Calculated properties

- monoclinic C24H14N2O2Se2 in P21/c, #14: r²SCAN+D3(BJ) (remark: doubtful: two programs disagree under rVV10) CBM effective mass 4.36 m₀
- C10H10F6IN2P in C2/m: HSE06+D3(BJ) (remark: doubtful) CBM effective mass 2.30 m₀
- hexagonal La2O3 in P-3m1, #164, +2% strain along [11-20], no Poisson relaxation: BLYP (remark: doubtful) CBM effective mass 1.43 m₀
- monoclinic silver bismuth oxide (AgBi3O6) in P2/m, #10: mBJ (remark: doubtful) CBM effective mass 1.39 m₀
- trigonal Hf4ZrSSe9 in P3m1, #156: rVV10 CBM effective mass 0.65 m₀
- tetragonal Li2BaSiO4 in I-42m, #121, (100) in-plane biaxial strain of -2%: r²SCAN CBM effective mass 0.63 m₀
- Ga4AlBP4Sb2 in Cm, on the lattice of Ga4AlBAs4Sb2: PBEsol CBM effective mass 0.07 m₀
- monoclinic C6H4BrNO3 in P21/c, #14, at 1 gigapascals: HSE06+D3 CBM effective mass 2.03 m₀
- tetragonal potassium sodium lanthanum fluoride (K2NaLaF6) in I4/m, #87, (001) in-plane biaxial strain of +0.75%: r²SCAN CBM effective mass 0.57 m₀
- orthorhombic Hf2TiSiO8 in Cmm2, #35, (001) in-plane biaxial strain of -1%: LDA (remark: doubtful) CBM effective mass 1.42 m₀
- triclinic IBr3 in P-1, #2, at 1 gigapascals: rev-vdW-DF2 (remark: doubtful) CBM effective mass 0.28 m₀
- CdAlSbSe in R3m: HLE17 CBM effective mass 0.13 m₀
- triclinic C4H8N3O4P in P1, #1, at 4.5 gigapascals: r²SCAN+D3(BJ) (remark: doubtful) CBM effective mass 1.91 m₀
- C7H9NO2S in P1, at 2 GPa: r²SCAN+rVV10 (remark: doubtful) CBM effective mass 1.85 m₀
- orthorhombic lanthanum yttrium aluminum oxide (LaYAl2O6) in Imm2, #44, at 9 gigapascals: LAK CBM effective mass 0.73 m₀
- rhombohedral MgLa2SiO6 in R-3, #148, -3.6% biaxial strain parallel to (0001), zero out-of-plane strain: HSE06 CBM effective mass 0.49 m₀
- monoclinic C10H4Br4N2 in Cc, #9, at 2 gigapascals: LDA CBM effective mass 2.53 m₀
- K2TlPO4 in Imm2, +0.75% biaxial strain in the (001) plane: HSE06 CBM effective mass 0.95 m₀
- monoclinic Cs2CoSeSF in Cm, #8: HSE06 (remark: doubtful) CBM effective mass 0.75 m₀
- Si2SSe3 in C2/m, C2/m order with 50% unlike pairs: rVV10 CBM effective mass 0.64 m₀
- triclinic C16H22N2O4S in P1, #1, at 4 gigapascals: PBEsol+D3 CBM effective mass 0.77 m₀
- trigonal magnesium lead tin telluride (MgPb3Sn2Te6) in P3m1, #156: r²SCAN CBM effective mass 0.15 m₀
- trigonal Zn3SiGe2C3S3 in P31c, #159: PBEsol CBM effective mass 0.34 m₀
- rhombohedral Rb3SbF6 in R3, #146, (0001) in-plane biaxial strain of +1%: PBEsol CBM effective mass 2.16 m₀
- tetragonal lithium silver indium selenide (LiAgIn2Se4) in I-4, #82, +2% biaxial strain parallel to (100), zero out-of-plane strain: r²SCAN CBM effective mass 0.15 m₀
- orthorhombic PbGa2Se2Te2 in Cccm, #66: r²SCAN CBM effective mass 0.26 m₀
- tetragonal GeS2 in I-42d, #122, (100) in-plane biaxial strain of +1%: HSE06 (remark: doubtful) CBM effective mass 0.73 m₀
- tetragonal YScOS2 in P4/nmm, #129: r²SCAN (remark: doubtful: the gap is so narrow that the bands may be inverted) CBM effective mass 0.45 m₀
- rhombohedral Na5H4F in R-3m, #166, (0001) in-plane biaxial strain of -1%: PBEsol CBM effective mass 0.50 m₀
- Ga2SeS in P2/m: PBEsol (remark: doubtful) CBM effective mass 0.37 m₀
- monoclinic AsS2 in C2/m, #12: r²SCAN+D3(BJ) CBM effective mass 0.61 m₀
- tetragonal AgGaGeSe4 in I-4, #82: PBEsol CBM effective mass 0.12 m₀